First-principles data

- AlV15 (Pm-3m, No. 221), point defect v_V[0] (site 2 of 4), supercell size: 32 atoms: TM near-Fermi-level density of states (DOS, window half-width ≈ 0.4 eV) 1.353 states/eV per atom
- C54 TiSi2 (Fddd), Ca substituting for Ti, 1 in 12: MACE-MPA-0 (machine-learned potential) ΔE_sub 2.97 eV
- Te4O9 (R-3, No. 148), point defect Se_Te (6-fold site), on 1 of 8 sublattice sites: DFT-r2SCAN calculated largest energy gap near the Fermi level 2.347 eV, calculated HOMO-LUMO energy gap ΔEHL 2.347 eV
- Sc2Se3(0 1 0) slab (Fddd, No. 70), 8.0 Å thick layer: DFT-HSE06 ionization potential (IP) 5.83 eV
- Au2In (Cmc21), (100) surface, 6.6 Å film: DFT-PBEsol (remark: doubtful: the cells may differ in a second way, such as a distortion that only some of them made, so their differences needn't come from the stated change) mean nearest-neighbour distance 2.805 Å, slab thickness d between the centres of the outermost atoms 4.890 Å, minimum interatomic distance 2.763 Å
- Au5Sc(0 1 0) slab (C2/m, No. 12), 6.1 Å thick layer: DFT-r2SCAN E_vac − EF 4.55 eV
- MgCd4Te5 (R3m), (11-20) surface, 4.6 Å film: PBEsol+D3 EA 3.10 eV
- Sn3In4O12 (P1, No. 1), point defect Mg_In (site 3 of 4), on 1 of 8 sublattice sites: DFT-r2SCAN cell spin magnetic moment 1 μB, largest local magnetic moment (spin contribution) 0.436 μB